Calculations on gaseous Ru(CO)2(N2) (name: dicarbonyl(dinitrogen)ruthenium) with G0W0@ωB97X-D3(BJ)//ωB97X-D3(BJ) (remark: not checked against measurements) yield a binding energy of occupied level 13, counted from the highest, with levels of like energy grouped of 35.5 eV.

With RPBE on r2SCAN geometries, we obtain for palladium hopping between interstitial positions in molybdenum carbide Mo2C (space group Pbcn) (a < c < b) (remark: not checked against measurements) an activation energy for migration in the [001] direction of 0.85 eV, a migration barrier in all three dimensions of 1.78 eV and a solution energy at the highest saddle point, relative to bulk Pd of 6.14 eV.